Na2PaTi2S6 in C2/m by r2SCAN → Pa 6d partial density of states at the Fermi level per eV per Pa atom 0.042, Pa 5f partial density of states at the Fermi level per eV per Pa atom 0.52, Ti 3d partial density of states at the Fermi level per eV per Ti atom 0.75, S 3p partial density of states at the Fermi level per eV per S atom 0.042
Sn₂Rh₃Ti₂ in R3m, no. 160 by r2SCAN (remark: metallic, and in good metals electrons carry most of the heat) → bulk-to-shear modulus ratio 7.21, speed of sound (longitudinal) 4.78 km/s, speed of sound (transverse waves) 1.63 km/s, average speed of sound 1.86 km/s, Debye temp. 215 K, minimum lattice thermal conductivity 0.67 W/(m·K)
Bi₂Pd₂Ca in P2₁/m, no. 11 by r2SCAN → L* value 73, redness (a*) 2, b* 5, CIE 1976 a,b chroma 5
V3WIr4 in Cmmm by r2SCAN → L* value 82, redness (a*) -1, b* -1, CIE 1976 a,b chroma 2
U₂K₅Cl₁₂ in C2/m, no. 12 by r2SCAN+U → band center ε_3p − EF of occupied Cl states -3.52 eV
Rb2Li3AlO4 in Ibam by r2SCAN + spin-orbit coupling → valence-band spin splitting Δv 0.00 meV, linear-in-k valence-band spin-splitting parameter 0.00 eV Å, conduction-band spin splitting 0.00 meV, conduction-band spin-splitting coefficient α 0.00 eV Å
Ni2CoCl6 in C2/m by HSE06 → theoretical minimum direct band gap 4.23 eV
C₁₅H₁₈O₃ in C2, no. 5 by r2SCAN+rVV10 → mean atomic volume 8.3 Å³ per atom